CrSBr, sheet, +2.4% uniaxial strain in its plane, at right angles to a shortest lattice vector, other dimensions held / WC / conduction band minimum below the vacuum level: 5.61 eV
ordered Hf0.5Zr0.5S2, two-dimensional structure, uniaxial strain εxx = +2.4%, x ∥ shortest lattice vector / PBE / conduction band minimum below the vacuum level: 5.18 eV
SnO2, two-dimensional structure / HSE06@PBE / conduction band minimum below the vacuum level: 5.26 eV
ordered GeS0.5Se0.5, two-dimensional structure, uniaxial strain εxx = +2%, x ∥ shortest lattice vector / LDA / conduction band minimum below the vacuum level: 3.61 eV
ordered Sn0.5Si0.5SSe, two-dimensional structure, +3% equibiaxial in-plane strain / LDA (remark: doubtful) / conduction band minimum below the vacuum level: 6.20 eV
ordered Sb2Se1.5Te1.5, two-dimensional structure / PBE+D3(BJ) (remark: doubtful) / conduction band minimum below the vacuum level: 4.30 eV
BiSbSeTe2, two-dimensional structure / PBE / conduction band minimum below the vacuum level: 4.57 eV
ordered W0.5Mo0.5S1.5Se0.5, two-dimensional structure / r2SCAN+rVV10 (remark: doubtful) / conduction band minimum below the vacuum level: 4.13 eV
ordered WS0.5Se1.5, two-dimensional structure, uniaxially strained in-plane by +3%, normal to a shortest lattice vector / PBE (remark: doubtful) / conduction band minimum below the vacuum level: 3.68 eV
MnBi2Te4, two-dimensional structure, +3% equibiaxial in-plane strain / PBE / conduction band minimum below the vacuum level: 4.29 eV
ordered MoS1.5Se0.5, two-dimensional structure, +1% equibiaxial in-plane strain / PBE (remark: doubtful) / conduction band minimum below the vacuum level: 4.55 eV
LiInCl4, two-dimensional structure / PBE+D3(BJ) / conduction band minimum below the vacuum level: 4.67 eV
GeSSe, sheet, +2% biaxial strain in its plane / HSE06+D3(BJ) (remark: doubtful) / conduction band minimum below the vacuum level: 5.80 eV
GeBi2S2Te2, sheet, +0.8% uniaxial strain in its plane, at right angles to a shortest lattice vector / r2SCAN (remark: doubtful) / conduction band minimum below the vacuum level: 4.77 eV
InGaTe2, sheet / PBEsol+D3 (remark: doubtful) / conduction band minimum below the vacuum level: 3.83 eV
ordered As2S1.5Se1.5, two-dimensional structure, +1% equibiaxial in-plane strain / HSE06@PBE (remark: doubtful) / conduction band minimum below the vacuum level: 4.27 eV
Hg2ClBr3, sheet / PBE / conduction band minimum below the vacuum level: 4.35 eV
CuInTe2, two-dimensional structure / PBE / conduction band minimum below the vacuum level: 4.03 eV
Bi3SbSe6, two-dimensional structure, uniaxially strained in-plane by +2%, normal to a shortest lattice vector / LDA / conduction band minimum below the vacuum level: 5.45 eV
BiInSe2Te, two-dimensional structure / PBE (remark: doubtful) / conduction band minimum below the vacuum level: 5.04 eV
BiSbI6, sheet, +0.8% biaxial strain in its plane / PBEsol / conduction band minimum below the vacuum level: 3.96 eV
ZrS2, sheet, +1% uniaxial strain along a shortest lattice vector / r2SCAN+rVV10 / conduction band minimum below the vacuum level: 5.23 eV
InSe, two-dimensional structure, +4% uniaxial strain along the shortest lattice vector, other dimensions fixed / PBE / conduction band minimum below the vacuum level: 4.12 eV
GeSb2Te4, two-dimensional structure / r2SCAN / conduction band minimum below the vacuum level: 4.17 eV
NiPS3, two-dimensional structure / revPBE (remark: not the ground state) / conduction band minimum below the vacuum level: 5.19 eV
MoSSe, two-dimensional structure, +1% equibiaxial in-plane strain / PBE (remark: doubtful) / conduction band minimum below the vacuum level: 3.81 eV
ordered SnS0.5Se0.5, two-dimensional structure, uniaxially strained in-plane by +3.2%, normal to a shortest lattice vector / PBEsol / conduction band minimum below the vacuum level: 3.57 eV
AgBiCl4, two-dimensional structure / PBEsol / conduction band minimum below the vacuum level: 4.58 eV
AuAlSe2, two-dimensional structure, +1.5% equibiaxial in-plane strain / PBE0@PBE (remark: doubtful) / conduction band minimum below the vacuum level: 4.14 eV
BiSbS3, sheet / HSE06@PBE (remark: doubtful) / conduction band minimum below the vacuum level: 5.16 eV
CdNi2Cl6, two-dimensional structure / PBEsol+U / conduction band minimum below the vacuum level: 4.37 eV
AlBSb2, two-dimensional structure / HSE06@PBE / conduction band minimum below the vacuum level: 3.73 eV